{"formula": "BaSrS₆", "sg": "Pc", "case": "(2+2) SL", "xc": "DFT-LDA", "remark": "doubtful: it includes the strain energy of another functional's geometry", "formation energy per atom [eV per atom]": -1.18}
{"formula": "rock-salt CaO", "sg": "Fm-3m", "xc": "AM05", "theoretical E_gap [eV]": 3.56, "experimental value": "band gap 7.0 eV"}
{"formula": "InGaPSb", "sg": "P222₁", "xc": "HSE12", "median energy of optical transitions [eV]": 4.349}
{"formula": "CaPd₂SnSi", "sg": "I4mm", "xc": "optB88-vdW", "remark": "doubtful: it includes the strain energy of another functional's geometry", "formation energy per atom [eV per atom]": -0.58}
{"formula": "Ca₂ZrSiO₆", "sg": "P4/mmm", "case": "(2+2) SL", "xc": "DFT (PBEsol)", "theoretical E_gap [eV]": 3.46}
{"formula": "ScGaGeTe", "sg": "P2/m", "case": "(1+1) SL", "xc": "r2SCAN meta-GGA", "average nearest-neighbor distance around Sc (CN = 6) [angstrom]": 2.865, "average nearest-neighbor distance around Ga (CN = 6) [angstrom]": 2.899}
{"formula": "Ca₂Sn₂AsP", "sg": "P4mm", "xc": "r2SCAN meta-GGA", "density of states within about 0.4 eV of the Fermi energy [states/eV per atom]": 0.218, "Voigt–Reuss–Hill shear modulus [GPa]": 29.48, "Young's modulus (Voigt–Reuss–Hill average) [GPa]": 73.68, "c11 [GPa]": 84.34, "c12 [GPa]": 51.38, "c13 [GPa]": 16.56}
{"formula": "Y2PdPb", "sg": "P21/m", "xc": "r2SCAN meta-GGA", "cell volume per atom [A^3/atom]": 25.8}
{"formula": "Ag2BrI", "case": "sheet, two layers, parallel, I over a hollow", "xc": "PET-MAD-S 1.6+D3(BJ) (machine-learned potential)", "binding energy per unit area between the two layers [J/m²]": 0.240}
{"formula": "AgScS2", "sg": "I-42d", "xc": "DFT-LDA", "remark": "doubtful: it includes the strain energy of another functional's geometry", "formation energy per atom [eV per atom]": -1.25}
{"formula": "BaLiCuO₂", "sg": "P-4m2", "case": "(2+2) SL", "xc": "rigid-ion Morse (force field)", "remark": "doubtful: it relaxed to a cell whose proportions differ from the given one's by over 8%", "cell volume per atom [A^3/atom]": 16.2}
{"formula": "Y2Si3Ge3", "sg": "C2/m", "case": "2 + 2 superlattice", "xc": "DFT (PBEsol)", "formation energy per atom [eV per atom]": -0.49}
{"formula": "U₂CuNiP₄", "sg": "P-4m2", "case": "(1+1) SL", "xc": "PBEsol+SOC", "magnetic moment per atom [μB/atom]": 0.32}
{"formula": "cubic LaAlO₃", "sg": "Pm-3m", "xc": "r2SCAN meta-GGA", "unit-cell edge length a [angstrom]": 3.784, "calculated density [g/cc]": 6.556, "nearest-neighbor distance averaged over all atoms [angstrom]": 2.049, "average nearest-neighbor distance around La (CN = 12) [angstrom]": 2.676, "experimental value": "a = 3.792 Å (cubic, cubic cell); LaAlO3 (pseudocubic perovskite, R-3c): density 6.51 g/cm³ (single crystal, 298 K)"}
{"formula": "FeCo₄ZnGa₂", "sg": "P4/mmm", "xc": "PBEsol+DMFT", "maximum PM-phase persistent d-shell moment [μ_B]": 2.536, "maximum instantaneous local moment of a d shell [μ_B]": 2.753}
{"formula": "GeHfO₃", "sg": "R3m", "xc": "SevenNet-l3i5 (machine-learned potential)", "cell volume per atom [A^3/atom]": 14.5}